Computed values

| Formula | Case | Method | Remark | Result |
|---|---|---|---|---|
| aqueous-phase oxidation of the Si-Si bond of SiF$_{3}$-Si(SiH$_{3}$)$_{2}$GeH$_{3}$ (SiGe cluster model) by HO$_{2}$⁻ | extra explicit H2O: 3, etchant: 1 mol/L, path: alternative to lowest found, mechanism: multistep oxidation | PBE0-D3(BJ)/SMD//B3LYP-D4 | this method missed its lab check; rough, as a constrained structure stands in for a saddle | Gibbs energy barrier at 25 °C (largest rise from the reactants or any minimum reached first) 72.2 kJ/mol |
| single added Zn atom in borophosphosilicate glass of composition B:P:Si = 3:2:14 | net charge +1, Fermi energy at midgap, cell average over ground-state sites | DD-PBE0 on r²SCAN geometries | not checked against measurements; the glass is a bond-switching model | solution energy (against a free Zn atom) -0.72 eV |
| bilayer of H-WSeTe (Se-W-Te from the bottom) midway between AbA BaB and AbA CbC stacking | stacking notation starts at the bottom, capitals mark anions | rev-vdW-DF2 | not checked against measurements | electrostatic potential step (vacuum above minus below) 1247.0 mV |
| (0001)-oriented β-Si$_{3}$N$_{4}$ with 6.0 NH$_{2}$ and 6.0 NH surface species per nm² | band of the Si-N stretch of NH bonded to Ru and Si (one mode per cell) at the reacting site after the step N-H* + Ru(EtCp)(dmpd) → N-Ru(EtCp)* + Hdmpd (dmpd = 2,4-dimethylpentadienyl), A$_{cell}$ = 1.5 nm² | rev-vdW-DF2 | not checked against measurements; the product may have lower forms | infrared intensity (per cell, field normal to the surface) 43 km/mol |